First-principles data

amorphous InGaZnO4 (cooled at 270 K/ps), O atom (bonded to 1 In, 1 Ga and 1 Zn at 1.84 to 2.05 Å), defect-free, quenched sample 8 by r2SCAN (remark: such values missed their lab check; a learned potential made the glass) => quadrupole coupling C_Q of ¹⁷O 3.26 MHz, field-gradient asymmetry η 0.52